Within PBE0-D3(BJ)//ωB97X-D3(BJ), dissociative ionization of gaseous Ni(OH)2 by electron impact to give Ni(OH) + OH⁺ + 2 e⁻ (remark: not checked against measurements) is found to have a thermochemical onset at 0 K of 16.99 eV.

La on Al's site in α-Al2O3 [R-3c] (charge 0, atom: Al with 6 O at 1.89 to 1.94 Å, 3.1 Å from the defect) was studied in r2SCAN meta-GGA, where its ground-state partial charge on aluminum from Bader analysis equals 2.51 e and its shift in the QTAIM atomic charge of Al from its value in the defect-free crystal equals 0.00 e.

the aqueous cleavage of the In-O bond of In(OH)2(H2O)-OZn(OH)(H2O)2 (a cluster model of an oxide of In, Ga, Zn or Sn, such as IGZO or ITO) by F⁻ (3 further explicit waters, etchant at 1 mol/L, an alternative to the lowest path found, a path on which the metal first binds the new group) was studied in PBE0-D3(BJ)/SMD//B3LYP-D4 (remark: this method missed its lab check; rough, as a constrained structure stands in for a saddle; the metal has fewer neighbors than in many solids, so may react far more easily than its film; the metal may hold too few waters; ωB97M-V's barriers on metals are below measured ones; forms with a further bridge, which can be much lower, were left out), where its maximum Gibbs energy rise from the reactants or any minimum to a later transition state at 25 °C equals 35.9 kJ/mol.

A full inhibitor layer of phenol (bound by phenol → C6H5O* + H*, opening a bond of the surface) on methylated a-SiO2 (SiOCH model) with 2.8 Si-CH3 and 1.4 OH per nm² (1.45 nm² cell, 3.4 molecules per nm²) was studied in rev-vdW-DF2//r2SCAN+rVV10 (remark: r2SCAN+rVV10 missed its lab check on layers' densities and losses; one patch of a glass that a learned potential made; the layer with a gap isn't in its best packing; the slab may have a lower form; this layer may not form), where its reaction energy of putting back the most weakly held molecule equals -1.76 eV.

Within rev-vdW-DF2 with HSE06 band edges, Pb on In's site in InAl7N8 [Cm] (an ordered alloy, with the pure elements as reservoirs) (remark: not checked against measurements) is found to have a formation energy (EF = Eg/2) of 2.27 eV and a stable charge state q at midgap EF of 1 e.

The reaction H2O(g) → O(surface) + H2(g) on Al(100) surface carrying 12.6 adsorbed oxygen atoms per nm², with no termination before adsorption (1.27 nm² cell) was studied in RPBE//r2SCAN+rVV10 (remark: r2SCAN+rVV10 missed its lab check; a rebuilt layer, which a real surface needn't reach), where its ΔEr averaged over coverage from 0 to this value equals -1.92 eV.

Within r2SCAN meta-GGA, Sc replacing In at the I1 fault, (0001) plane, in hexagonal InN [P6_3mc] (charge 0) (remark: not checked against measurements) is found to have a segregation energy at the site closest to the fault plane (negative = bound) of 0.018 eV, a segregation energy at the lowest-energy site near the fault (negative = bound) of 0.001 eV and a change in fault energy per 1% of sites, estimated for a dilute random solid solution of 0.7 mJ/m².

Within r2SCAN+rVV10, the reaction O-TaCl4* + H2O → O-TaCl3(OH)* + HCl (co-reactant's ligand exchange; following O-H* + TaCl5 → O-TaCl4* + HCl; the grafted Ta is bonded to one O and one OH of the surface) on amorphous InGaZnO4 with 6.9 OH per nm² (1.16 nm² cell) (remark: one patch of a glass that a learned potential made; other bonds change too) is found to have a ZPE correction to the activation barrier, relative to the adsorbed state of -0.04 eV and a change in zero-point energy on adsorption, before reaction of 0.12 eV.

the dissociation of adsorbed CF2 into adsorbed CF and F on Ir(211) was studied in harmonic transition-state theory on r2SCAN+rVV10//rev-vdW-DF2 (remark: the same calculation in rev-vdW-DF2 missed its lab check on barriers), where its log10 of the rate constant of the forward reaction in s⁻¹ at 200 °C equals 5.6, its log10 of the rate constant of the forward reaction in s⁻¹ at 300 °C equals 6.8, its log10 of the rate constant of the forward reaction in s⁻¹ at 400 °C equals 7.7 and its log10(k_rev/s⁻¹) at 300 °C, per site at unit coverages equals 0.4.

the gas-phase dissociation Me2SO2⁺ → CH3SO2CH2⁺ (rearranged) + H (parent molecule: dimethyl sulfone) was studied in ωB97M-V//ωB97X-D3(BJ) (remark: not checked against measurements), where its E_diss at 0 K equals 1.44 eV.

Within B2GP-PLYP-D3(BJ)//ωB97X-D3(BJ), the gas-phase dissociative electron attachment e⁻ + Zr(OtBu) → Zr + OtBu⁻ (remark: not checked against measurements; spin-contaminated; an atom's spin-orbit lowering may be too small) is found to have a thermochemical onset at 0 K of 3.18 eV.

MgAg2Cd [Fm-3m] was studied in PBEsol + Boltzmann transport (remark: the same calculation in r2SCAN missed its lab check), where its phonon-limited electron mean free path at 295 K, calculated as ρλ divided by the phonon-limited resistivity equals 20.8 nm and its current-weighted electron mean free path at 295 K equals 21.9 nm.